compound, symmetry, theory, remark, result
Sc8OsV7O32, C2, r2SCAN meta-GGA, -, shear modulus of elasticity 54 GPa; modulus of elasticity in tension 146 GPa
Ca2InPN4, Pmn21, HSE06 hybrid DFT, -, total magnetic moment per atom 0.0 μB per atom
Mg3ZnSe4, P-43m, HSE06 hybrid DFT, -, calculated minimum direct band gap 3.25 eV; bandgap calculated with spin–orbit coupling (SOC) 3.11 eV
DyEr6S8 (100) surface, Fm-3m, r2SCAN meta-GGA, "on the ErS side of (100), next to Er", r2SCAN H2* dissociation barrier 0.90 eV; dissociative adsorption barrier of gas-phase H2 (r2SCAN) 0.748 eV; r2SCAN dissociative adsorption energy of H2 (adjacent fragments) 0.02 eV; transition-state energy ETS for dissociative adsorption of H2 (r²SCAN) 0.75 eV
Pt5TlAs, P4/mmm, r2SCAN meta-GGA, -, cell volume per atom 17 Å³ per atom
In5SnSb3Te, P1, r2SCANh, -, formation energy from the elements -0.3 eV per atom
Ca2MgPd2, Immm, r2SCAN meta-GGA, -, volumetric mass density 4.65 g/cm^3; energy relative to the most stable decomposition products -13 meV/atom; cohesive energy Ec 3.47 eV per atom; density of states at the Fermi level 0.41 per eV per atom
GeSb4Se7, P-3m1, G0W0 with spin-orbit coupling, -, calculated electronic band gap 0.3 eV